Computed values

When cubic Sr3Rh4Sb4 [I-43m] is calculated with r²SCAN, the Rh–Sb nearest-neighbor distance is 2.54 Å and the Sr–Sb nearest-neighbor distance is 3.33 Å.
We ran r²SCAN on tetragonal MnAu6 [P4/mmm] and found that its density of states at the Fermi level with spin-orbit coupling is 0.33 per eV per atom.
When tetragonal Ca5AgAl2 [I4/mcm] is calculated with r²SCAN, the Ag 4d electron count per atom (filled states) is 9.9, the Ag 4d-band center vs. EF (occupied states) is -4.74 eV, the Al 3p electron count per atom (filled states) is 3.3 and the Al 3p-band center vs. EF (occupied states) is -1.30 eV.
We ran r²SCAN on monoclinic Ca4Al2Sn5 [P2/m] and found that its mean Bader basin volume V_Bader of Ca is 15.9 Å3, its mean Bader basin volume V_Bader of Al is 20.8 Å3 and its mean Bader basin volume V_Bader of Sn is 40.1 Å3.
When orthorhombic Ba8SrIn2 [Imm2] is calculated with r²SCAN, the Ba 5p electron count per atom (filled states) is 6.0, the Ba 5p-band center vs. EF (occupied states) is -14.56 eV, the In 5s electron count per atom (filled states) is 1.7, the In 5s-band center vs. EF (occupied states) is -4.82 eV, the In 5p electron count per atom (filled states) is 3.4 and the In 5p-band center vs. EF (occupied states) is -0.75 eV.
We ran r²SCAN on Ca4SnS5 [I4/mmm] and found that its Sn 5s electron count per atom (filled states) is 1.9, its DOS-weighted average of E − E_VBM over occupied Sn 5s states is -6.16 eV, its Sn 5p electron count per atom (filled states) is 1.7, its S 3p electron count per atom (filled states) is 5.3 and its DOS-weighted average of E − E_VBM over occupied S 3p states is -3.60 eV.
We ran r2SCAN+rVV10 on monoclinic RhIrTe4 [P2/m] and found that its spectral reflectance R(λ) at 450 nm is 53 %, its spectral reflectance R(λ) at 550 nm is 51 %, its spectral reflectance R(λ) at 633 nm is 50 % and its spectral reflectance R(λ) at 650 nm is 50 %.
When HfZrZn2Al [Amm2] is calculated with r²SCAN, the density of states at the Fermi level with spin-orbit coupling is 0.41 per eV per atom and the cohesion energy calculated with SO coupling is 4.01 eV/atom.
We ran r²SCAN on CaZnAl [Imm2] and found that its electric field gradient Vzz at Zn is 6.96 ×10²¹ V/m², its ηQ(Zn) is 0.12, its unsigned quadrupole coupling constant (QCC) of Zn is 20.5 MHz, its maximum zinc nuclear quadrupole resonance (NQR) frequency is 6.14 MHz, its electric field gradient Vzz at Al is 1.42 ×10²¹ V/m² and its ηQ(Al) is 0.07.
We ran r²SCAN on monoclinic Zn18Al11 [Cm] and found that its distance between nearest zinc atoms is 2.59 Å and its Zn–Al nearest-neighbor distance is 2.60 Å.
We ran r²SCAN on tetragonal CaAgBiF6 [P42nm] and found that its energy separation between the two highest valence bands is 0.00 eV.
We ran r2SCAN+rVV10 on GaSiSe3 [C2/m] and found that its me* is 0.91 m0.
When orthorhombic Ti4BiN [Cmcm] is calculated with r²SCAN, the N 2p electron count per atom (filled states) is 4.1 and the N 2p-band center vs. EF (occupied states) is -5.69 eV.
We ran r²SCAN on tetragonal BaPd2SnSb [P4/nmm] and found that its formation enthalpy is -0.8 eV/atom.
When olivine MgNiSiO4 is calculated with r2SCAN+U, the me* is 15.00 m0.
We ran r2SCAN+rVV10 on trigonal NaTlPuBr6 [P-31c] and found that its electron effective mass me* along the c direction is 21 m0.
We ran r²SCAN on tetragonal YRhP [I41md] and found that its electric field gradient Vzz at Y is -1.42 ×10²¹ V/m², its ηQ(Y) is 0.81, its electric field gradient Vzz at Rh is 11.7 ×10²¹ V/m², its ηQ(Rh) is 0.33, its electric field gradient Vzz at P is 0.25 ×10²¹ V/m² and its ηQ(P) is 0.70.
We ran r2SCAN+rVV10 on monoclinic LiCe2Br8 [C2/m] and found that its total magnetic moment per atom is 0.0 Bohr magnetons per atom.
When monoclinic V7Se12 [C2/m] is calculated with r2SCAN+rVV10, the normalized volume derivative of the magnetic moment, (V/M)(dM/dV) is 1.39 and the K is 45.5 GPa.
We ran r2SCAN+rVV10 on orthorhombic Li4Ba3Sb4 [Immm] and found that its g(EF) is 0.065 per eV per atom.
When monoclinic KSrCoCl5 [C2/c] is calculated with r2SCAN+U+rVV10, the Co–Cl nearest-neighbor distance is 2.28 Å, the Sr–Cl nearest-neighbor distance is 2.77 Å and the K–Cl nearest-neighbor distance is 3.00 Å.
When monoclinic Rb4HCl2F [P2/m] is calculated with r2SCAN+rVV10, the formation enthalpy is -1.9 eV/atom.
When orthorhombic NbCrSi [Pnma] is calculated with r²SCAN, the total magnetic moment per atom is 0.0 Bohr magnetons per atom.
We ran r²SCAN on SrMgNiZn2 [Imm2] and found that its average QTAIM charge of Sr is 1.33 e, its average QTAIM charge of Mg is 1.38 e, its average QTAIM charge of Ni is -1.26 e and its average QTAIM charge of Zn is -0.73 e.